Calculated properties

formula	symmetry	system	functional	remark	result
D022 VPd₃	-	+3% shear strain between [100] and [001]	SevenNet-l3i5 (machine-learned potential)	without LO-TO splitting	highest zone-center phonon frequency 230 cm-1
monoclinic Ag₃BiTe₄	C2/m, No. 12	-	HSE06	-	density of states within about 0.2 eV of the Fermi level 0.281 states/eV per atom
rhombohedral LaAuO₂	R3̄m, No. 166	-	BLYP	-	lowest optical phonon at the zone centre (negative if imaginary) 77.87 cm⁻¹
AsPO4	Cmcm	-	HSE06	-	theoretical smallest direct gap 5.614 eV; hole mass (harmonic mean over directions) 0.719 m_e
tetragonal ZrMoZn₆	P4/mmm, No. 123	-	MACE-MPA-0 (machine-learned potential)	-	elastic constant C44 27.81 GPa; Poisson's ratio (Hill average) 0.360; longitudinal speed of sound in a polycrystal 4.428 km/s; transverse speed of sound in a polycrystal 2.069 km/s; elastic Debye temperature 275.8 K
MoRuIrO6	P3m1	-	PBEsol	-	theoretical band gap 0.00 eV
LaZn2Al2	I4/mmm	-	PET-OMat-S (machine-learned potential)	without LO-TO splitting	highest zone-center phonon frequency 260 cm-1
cubic Cs₂LiIrCl₆	Fm3̄m, No. 225	-	r2SCAN	-	theoretical band gap 1.81 eV